{"formula": "BaSI(010)", "sg": "C2/m, no. 12", "case": "9.5 Å thick film", "xc": "HSEsol+SOC", "ionization potential (IP) [eV]": 5.10}
{"formula": "RuMo2TiN4(11-20)", "sg": "P-3m1, no. 164", "case": "5.7 Å thick film", "xc": "DFT-PBEsol", "workfunction [eV]": 4.12}